DFT results

PBEsol predicts that the (11-20) surface of ZnO (space group R3m) (6.4 Å film) has an E_vac − E_VBM of 6.1 eV. When ZnO (P63mc) is measured, the ionisation energy is 7.4 eV.

HSE06 gives TiCoPtAl (space group R3m) a calculated widest DOS gap near the Fermi level EF of 0.559 eV, a calculated energy gap between occupied and unoccupied states of 0.559 eV and a max. atomic spin moment ms of 1.853 Bohr magnetons.

SevenNet-0+D3(BJ) (machine-learned potential) gives an ultrathin sheet of monoclinic Sn4ZrS2Se8 (space group Cm) (N = 2 layers) an energy of cleavage of 0.3 J/m2.

HSE06 gives rhombohedral InAl3Cd2O8 (space group R-3m) a ΔEf of -2.3 eV atom⁻¹.